Compound; Case; Theory; Remark; Projectile force F_proj [eV/Å]; Instantaneous distance of the projectile from the nearest tungsten atom [angstrom]; Vertical distance of the projectile below the host's top atom (negative above it) [angstrom]; Kinetic energy of the projectile [eV]
clean W(100); one impact of a neutral 25 eV He atom, incident along the normal, on a line that passes 1.87 Å from W at the top and 1.94 Å from W at the top, slab at 0 K, at the moment of the greatest force on the projectile; r2SCAN molecular dynamics; one trajectory, not a mean; 91.9; 1.02; 0.56; 1.37